DFT results

## a shorted capacitor of tetragonal (P4mm) PbZr0.5Ti0.5O3 (001) between Pt(001) electrodes, 16 cation planes thick, ending in (Zr,Ti)O2 below and PbO above, ordered alloy, fcc Pt strained to fit the film, abrupt single-domain model, polarized away from the top interface
LDA on r²SCAN+rVV10 geometries results
remark: the same calculation in HSE06 missed its lab check
electron barrier (interface that the polarization points away from): 1.68 eV
electron barrier (interface that the polarization points toward): 0.66 eV
hole barrier (interface that the polarization points away from): 0.67 eV
hole barrier (interface that the polarization points toward): 1.69 eV

## short-circuited Pd(001)/wurtzite AlN(0001)/Pd(001) capacitor, 8 cation layers thick, fcc Pd strained to match the film, abrupt interfaces, single domain
r²SCAN+rVV10 results
remark: the same calculation in HSE06 missed its lab check
electron barrier (interface that the polarization points away from): 3.62 eV
electron barrier (interface that the polarization points toward): 3.15 eV
hole barrier (interface that the polarization points away from): 1.29 eV
hole barrier (interface that the polarization points toward): 1.76 eV

## short-circuited bottom SrRuO3(001) (SrO-terminated) / tetragonal P4mm PbTiO3(001) / top Ag(001) capacitor, N = 17 cation planes, TiO2 termination, cubic-perovskite SrRuO3 and fcc Ag strained into registry with the film, abrupt monodomain model, P down obtained spontaneously from P up
TASK on r²SCAN+rVV10 geometries results
remark: the same calculation in HSE06 missed its lab check; the top electrode is strained by up to 5.0%; sensitive to the k-mesh; carriers spilled into the film in r2SCAN+rVV10, so barriers and fields reflect a pinned band edge, not the interface
electron barrier (interface that the polarization points away from): 1.05 eV
electron barrier (interface that the polarization points toward): -0.32 eV
hole barrier (interface that the polarization points away from): 1.43 eV
hole barrier (interface that the polarization points toward): 2.81 eV